Q: What does r2SCAN give for CaNa2Pt (No. 63)?
A: The mean interband contribution to Im ε between 800 and 2500 nm is 25.7, the average C_abs/V of a small sphere in water (λ = 700–1350 nm) is 8.8 μm² per μm³ and the average C_abs/V of a small sphere in water (λ = 400–700 nm) is 46.9 μm² per μm³.